Computed values

* wurtzite GaN [P63mc], Li on Ga's site next to Sn on Ga's site, charge 0, C1 symmetry, local vibrational mode: the 5th highest of 5, in a phonon gap: r²SCAN mode kinetic energy fraction on the defect Li 0.71, mode kinetic energy fraction on N at 2.19 Å from the defect's Li 0.04, angle of the mode eigenvector to the crystallographic c axis at the defect's lithium atom 78 °
* bare W(110), reaction C2H5S* → C2H4 + SH* at a full inhibitor layer of ethanethiol (bound by EtSH → C2H5S* + ½ H2; 6.1 per nm²), 1.48 nm² cell: RPBE//r2SCAN+rVV10 (remark: r2SCAN+rVV10 missed its lab check on layers' densities and losses) energy change of reaction, with the gaseous product released from the surface 0.45 eV
* the Σ33 (225)[1-10] symmetric tilt grain boundary in rock-salt MgO: PBEsol (remark: not checked against measurements) grain-boundary energy, γ_GB 2.448 J/m^2
* loss of one H atom from adsorbed CH₃CHCH₂ to the surface, forming CH₃CHCH* and H*, on Si-terminated Mo₃Si(110): harmonic transition-state theory on r2SCAN+rVV10//rev-vdW-DF2 (remark: the same calculation in rev-vdW-DF2 missed its lab check on barriers) log10 k_f(200 °C) in s⁻¹ 6.5, log10 k_f(300 °C) in s⁻¹ 7.6, log10 k_f(400 °C) in s⁻¹ 8.3, log₁₀(k_−1/s⁻¹), reverse step, per site with θ = 1 for each reacting adsorbate, T = 300 °C 7.4, log10 of the reaction probability per gas-surface collision at 300 °C -3.2
* cubic Nb (columbium) [No. 229], Cu dissolved: optB86b-vdW on r2SCAN geometries (remark: the same calculation in r2SCAN missed its lab check on differences between solutes) equilibrium activation enthalpy of vacancy-assisted diffusion, with its most stable site as the zero of energy 3.51 eV
* dried amorphous SiO2, with strained, exposed Si and 1.4 free OH per nm², SnCl4 adsorbed, 1.45 nm² cell: r2SCAN+rVV10 (remark: not checked against measurements; one patch of a glass that a learned potential made; the slab has a lower form) E_ads of the molecule (negative = bound) -0.89 eV
* HfO₂ (amorphous, initially bare) after O → S substitution at 7.5 nm⁻², reaction O(surface) + 1/2 S2(g) → S(surface) + 1/2 O2(g), 1.20 nm^2 surface supercell: RPBE//r2SCAN+rVV10 (remark: not checked against measurements; a rebuilt layer, which a real surface needn't reach; one patch of a glass that a learned potential made; the slab may be too thin) mean reaction energy between zero coverage and this coverage 2.03 eV
* β-Si₃N₄(0001) with mixed OH/NH termination (6.0 and 6.0 groups per nm², respectively), dicarbonyl(cyclopentadienyl)(ethyl)ruthenium adsorbed, simulation cell cross-section 1.50 nm²: transition-state theory on r2SCAN+rVV10 (remark: not checked against measurements; the slab has a lower form) E_a(molecular desorption, 250 °C) in the Arrhenius rate law 0.63 eV, log10 of the prefactor of molecular desorption in s⁻¹ at 250 °C 17.6, log10(k_des/s⁻¹) for molecular desorption at 150 °C 10.0, log10(k_des/s⁻¹) for molecular desorption at 250 °C 11.5, log10(k_des/s⁻¹) for molecular desorption at 350 °C 12.4, log10(k_des/s⁻¹) for molecular desorption at 450 °C 13.1